Task: estimate the r²SCAN result for hexagonal BaZn2Al3 intermetallic (space group P6/mmm).
Answer: plasma frequency 5.99 eV, root-mean-square Fermi velocity 8.61 ×10⁵ m/s, product of electrical resistivity ρ and carrier mean free path λ 12.6 ×10⁻¹⁶ Ω m², smallest intraband plasma frequency 5.86 eV, highest plasma frequency ωp in any direction 6.26 eV and product of bulk resistivity and mean free path (ρ0λ) along the optimal axis 12.3 ×10⁻¹⁶ Ω m²

Q: What does r²SCAN give for Ni2PdCu9 (space group P4/mmm)?
A: The plasma frequency is 5.98 eV, the root-mean-square Fermi velocity is 6.14 ×10⁵ m/s, the product of electrical resistivity ρ and carrier mean free path λ is 8.96 ×10⁻¹⁶ Ω m², the smallest intraband plasma frequency is 5.98 eV, the highest plasma frequency ωp in any direction is 5.99 eV and the product of bulk resistivity and mean free path (ρ0λ) along the optimal axis is 8.85 ×10⁻¹⁶ Ω m².